missing O atom with N added, near the boundary of amorphous SiO2 on amorphous InGaZnO4 (model 2), 2.3 Å into the amorphous InGaZnO4 from interface 1
functional: HISS
remark: one site in one model; the defect moves or rebonds away from this site; includes a wider rearrangement of the stack; an unsure charge correction; the same calculation in HSE06 missed its lab check
thermodynamic transition level ε(+5/+1) relative to the valence band maximum of amorphous InGaZnO4: 2.31 eV

O_i near the a-Al2O3/a-InGaZnO4 interface, 3.0 Å into the amorphous InGaZnO4 from interface 2, bonded to 1 In + 1 O + 1 Zn at charge 0, bonded to 1 Al + 2 In + 1 Zn at charge -2
functional: TASK
remark: one site in one model; a metastable level in HSE06; the glass itself may hold the carrier; includes a wider rearrangement of the stack; not converged with the cell's size; its depth differs with its charge; the same calculation in HSE06 missed its lab check
thermodynamic transition level ε(-1/-2) relative to the valence band maximum of amorphous InGaZnO4: 0.39 eV